Calculated properties

Within HSE06 (partly with r2SCAN force constants) + T-matrix and Boltzmann transport, a scandium-on-aluminum substitution in alpha-Al2O3 in R-3c (defect charge -1, spin moment 1 μB, n_def = 1×10²⁰ cm⁻³, scattering by free carriers excluded, direction-averaged) (remark: the same calculation in r2SCAN missed its lab check on dopants that give free carriers; leaves out scattering by the defect's spin or reorientation) is found to have a κL (300 K, defect mass perturbation only) of 36.0 W/m·K.
Within ωB97X-D3(BJ), the transition state of the gas-phase silylation Rh(acac)(cod) + SiH2Cl2 → Rh(SiHCl2)(cod) + Hacac (singlet path, step 2 of 2; Hacac: acetylacetone (enol), acac: acetylacetonate, cod: 1,5-cyclooctadiene) is found to have a Rh–O distance (bond broken in the reaction) of 2.01 Å, a Mayer bond index of the Rh-O bond that the reaction cleaves of 0.46, a H–Si distance (bond broken in the reaction) of 2.36 Å, a Mayer bond index of the H-Si bond that the reaction cleaves of 0.10, a Rh–Si distance (bond formed in the reaction) of 2.24 Å and a Mayer bond order for the rhodium–silicon bond established in the course of the reaction of 0.94.
Within hybrid DFT (HSE06), a rhodium-on-aluminum substitution in Ga7AlAs8 in F-43m (ordered phase of the alloy) is found to have a nearest-neighbour distance dNN of Rh (neighbour: As), charge +1 of 2.38 Å, a Rh off-site displacement, q = +1 of 0.01 Å, a nearest-neighbour distance dNN of Rh (neighbour: As), charge 0 of 2.36 Å, a Rh off-site displacement, q = 0 of 0.12 Å, a nearest-neighbour distance dNN of Rh (neighbour: As), charge -1 of 2.42 Å and a Rh off-site displacement, q = -1 of 0.02 Å.
Within B3LYP-D4/C-PCM with 12 explicit outer waters, the aqueous species Ru(C6H4O2)2(OH)(H2O)²⁻ (octahedral, doublet, ligand bound by 4 phenolic O; ligand, in any protonation state: catecholate) is found to have a mean Ru–O(phenolic) bond length of 2.056 Å, a Ru–O(H) bond length (avg.) of 2.002 Å, a mean Ru–O(water) bond distance of 2.136 Å, a number of H-bonds donated by the solute to the outer waters of 2 and a hydrogen-bond number NHB (donor: outer waters, acceptor: solute) of 10.